DFT results

rev-vdW-DF2 predicts that GeBiSbSe4 (space group R3m, #160) has a calculated density of 6.420 g/cm3, an average nearest-neighbor distance of 2.823 Å, a lattice parameter a of 4.064 Å, a lattice parameter c of 39.02 Å and a mean bond length between the Ge site and its 3 nearest neighbours of 2.670 Å.